Computed values

Calculations on GaSb (F-43m) with C on 1.56% of the Ga sites (2.7×10²⁰ cm⁻³) (periodic array of neutral dopants, at the undoped r2SCAN+rVV10 lattice, no spin-orbit coupling) with DFT-r2SCAN (remark: not checked against measurements) yield a calculated undoped host band gap of 0.506 eV. Calculations on 2H-WSe2 (P63/mmc) with Hf on 4.17% of the W sites (6.7×10²⁰ cm⁻³) (bulk layered crystal, periodic array of neutral dopants, at the undoped r2SCAN+rVV10 lattice, no spin-orbit coupling) with r²SCAN on r²SCAN+rVV10 geometries (remark: not checked against measurements) yield a calculated undoped host band gap of 1.136 eV.